First-principles data

## CsRb3Pd2Se4 (Cm)
PBEsol+DMFT results
largest long-lived d-shell local moment in the paramagnetic state: 0.018 μ_B
largest instantaneous d-shell magnetic moment: 0.770 μ_B